Calculated properties

Within HSE06, substitutional iodine on the selenium site in orthorhombic CsPSSe₂ (No. 71) (on 1 of 16 sublattice sites) is found to have a calculated widest DOS gap near the Fermi level EF of 1.220 eV and a calculated energy gap between occupied and unoccupied states of 0.000 eV.
Substitutional arsenic on the sulfur site (site 1 of 3) in orthorhombic BaLaCuS₃ (No. 62) (on 1 of 24 sublattice sites) was studied in HSEsol, where its calculated widest DOS gap near the Fermi level EF equals 1.023 eV, its calculated energy gap between occupied and unoccupied states equals 0.663 eV, its total spin magnetic moment of the cell equals 0.999 μB and its maximum site-projected spin moment equals 0.190 μB.